Computed values

Crystal; Symmetry; Case; Theory; Result
hcp Ru; -; (0001) in-plane biaxial strain of -0.8%; GGA-PBEsol; "near-Fermi-level density of states (DOS, window half-width ≈ 0.2 eV) 0.755 states/eV per atom; ⟨vF⟩ 7.178 10⁵ m/s; E_strain 3.796 meV per atom; average of the two in-plane principal stresses (tension taken as positive) -6.067 GPa"
CrSi; P21/c; -1% uniaxial strain along [100]; r²SCAN; "maximum first-shell bond length around silicon 2.977 Å; mean lateral strain ε_lat 0.292 %"
BaPbTiNbO6; I4/mmm; at 4.5 GPa; r²SCAN; "lattice parameter a 5.654 Å; unit-cell edge length c 15.99 Å; mass density 7.555 g/cm^3; average nearest-neighbor distance ⟨dNN⟩ 2.143 Å; shortest O nearest-neighbour distance 1.985 Å; maximum first-shell bond length around oxygen 2.012 Å"
AlB4N5; I-4m2; -0.5% biaxial strain in the (100) plane; LDA; me* 0.50 m0